Within r²SCAN, Sc4Pt2In5 (space group P2/m) is found to have a principal EFG component Vzz at the Pt site of 32.0 ×10²¹ V/m² and an EFG asymmetry (Pt) of 0.51.
Within r²SCAN with spin–orbit coupling, Mg6CdZnO8 (space group P4/mmm) is found to have an undoped electrical conductivity over relaxation time at 900 K of 1.8e-05 ×10¹⁸ per Ω m s.
Within r²SCAN, TiNbAuZn (space group Pmmm) is found to have a principal EFG component Vzz at the Au site of -20.9 ×10²¹ V/m², an EFG asymmetry (Au) of 0.94, a magnitude of e²qQ/h at the Au site of 276 MHz and a position of the highest-frequency peak in the gold NQR spectrum of 157 MHz.
Within r²SCAN, MgCN2 (space group R-3m) (at 600 K) is found to have a percent of heat-carrying phonon scattering due to four-phonon processes of 26.
Y3RhPt2InSn2 (space group Amm2) was studied in r²SCAN, where its principal EFG component Vzz at the Pt site equals 42.5 ×10²¹ V/m² and its EFG asymmetry (Pt) equals 0.12.
Within r²SCAN with spin–orbit coupling, Mg2MnHfO6 (space group R3) is found to have a μ_orb of Mn (spins ∥ c) of -0.019 μB and a m_orb(Mn) for M ∥ a of -0.018 μB.
Within r²SCAN, Na4PbGe2S6 (space group C2) is found to have a vibrational contribution to the free energy at 200 K of 9 meV atom⁻¹.
a Cu3VS4 (100) (P-43m)/Rb2Se3 (010) (Cmc21) junction was studied in r²SCAN+rVV10, where its work of separation per unit area equals 0.61 J m⁻² and its interface dipole (ID) equals 2.29 eV.
Tl2NiI2Cl2 (space group Fmmm) was studied in r²SCAN+U+rVV10, where its principal EFG component Vzz at the I site equals 25.8 ×10²¹ V/m², its EFG asymmetry (I) equals 0.01, its magnitude of e²qQ/h at the I site equals 428 MHz, its position of the highest-frequency peak in the iodine NQR spectrum equals 129 MHz, its principal EFG component Vzz at the Cl site equals 8.75 ×10²¹ V/m² and its EFG asymmetry (Cl) equals 0.50.
Li2CrTiSe4 (space group P2/m) was studied in r²SCAN, where its number of electrons in occupied 3d states per Cr atom equals 4.7, its normalized first moment of the occupied Cr 3d projected density of states about EF equals -2.92 eV, its number of electrons in occupied 3d states per Ti atom equals 2.7, its normalized first moment of the occupied Ti 3d projected density of states about EF equals -2.60 eV, its number of electrons in occupied 4p states per Se atom equals 4.9 and its normalized first moment of the occupied Se 4p projected density of states about EF equals -3.57 eV.
amorphous Sr0.8Mg0.2O1 on 4H-SiC was studied in r²SCAN (remark: a learned potential made the glass), where its gate insulator density ρ_ins equals 4.184 g/cm³ and its ion-clamped dielectric constant of the insulator equals 3.293.
The 197Au Mössbauer spectrum of K3AuBi2 (space group C2/c) was studied in r²SCAN+rVV10, where its Mössbauer quadrupole splitting of gold equals -5.22 mm/s, its principal EFG component Vzz at the Au site equals -48.8 ×10²¹ V/m² and its EFG asymmetry (Au) equals 0.23.
Ir-193 Mossbauer data on MgTiCoIr (space group F-43m) was studied in r²SCAN, where its Mössbauer quadrupole splitting of iridium equals -0.12 mm/s.
Within r²SCAN with spin–orbit coupling, V2MoTe6 (space group C2/m) is found to have an orbital magnetic moment of vanadium with spins along the b axis of 0.009 μB and a vanadium orbital moment m_orb for the [0.73 0 1] spin direction of -0.006 μB.
CoNi12Sb3 (space group P4/mmm) was studied in r²SCAN, where its EFG asymmetry (Co) equals 0.00.
Within r²SCAN+rVV10 with HSE06 band edges, ZnAs (010) (Pbca) with an YScO3 (001) (Pnma) overlayer is found to have a valence band lineup (YScO3 measured from ZnAs) of -3.13 eV and a conduction band lineup (YScO3 measured from ZnAs) of 2.26 eV.
Within r²SCAN, Y3Ru2Au (space group P4/mmm) is found to have a magnitude of e²qQ/h at the Au site of 201 MHz and a position of the highest-frequency peak in the gold NQR spectrum of 101 MHz.
Within r²SCAN with HSE06 band edges, W on Ta's site in BiTa7O19 (space group P-6c2) (site 2c at 1/3 2/3 0) is found to have a (+1/0) thermodynamic transition level above the valence band edge of 3.47 eV, a (+1/0) thermodynamic transition level below the conduction band edge of 0.95 eV, a (0/−1) thermodynamic transition level above the valence band edge of 3.77 eV, a (0/−1) thermodynamic transition level below the conduction band edge of 0.64 eV, a (−1/−2) thermodynamic transition level above the valence band edge of 4.03 eV and a (−1/−2) thermodynamic transition level below the conduction band edge of 0.39 eV.
Within r²SCAN, Pd6Au2Bi (space group C2/m) is found to have a principal EFG component Vzz at the Au site of -6.97 ×10²¹ V/m², an EFG asymmetry (Au) of 0.67, a magnitude of e²qQ/h at the Au site of 92.2 MHz and a position of the highest-frequency peak in the gold NQR spectrum of 49.4 MHz.
Within r²SCAN with HSE06 band edges, a cobalt dopant on a gallium site (Co_Ga) in BaCaGa4O8 (space group Imm2) (remark: further charges may be stable) is found to have a (+2/+1) thermodynamic transition level above the valence band edge of 0.25 eV.
Within r²SCAN, SrLaAu2Ge2 (space group Imm2) is found to have a principal EFG component Vzz at the Au site of 41.9 ×10²¹ V/m², an EFG asymmetry (Au) of 0.02, a magnitude of e²qQ/h at the Au site of 554 MHz and a position of the highest-frequency peak in the gold NQR spectrum of 277 MHz.
V2Rh5Ir (space group Amm2) was studied in r²SCAN, where its principal EFG component Vzz at the Ir site equals 6.93 ×10²¹ V/m², its EFG asymmetry (Ir) equals 0.92, its magnitude of e²qQ/h at the Ir site equals 137 MHz and its position of the highest-frequency peak in the iridium NQR spectrum equals 77.3 MHz.
Within r²SCAN, K2Au(IO3)5 (space group Cmc21) is found to have a principal EFG component Vzz at the Au site of 15.6 ×10²¹ V/m² and an EFG asymmetry (Au) of 0.12.
Within r²SCAN with spin–orbit coupling, Fe13Co2 (space group C2/m) is found to have a cobalt orbital moment m_orb for the [1 0 −0.82] spin direction of 0.071 μB.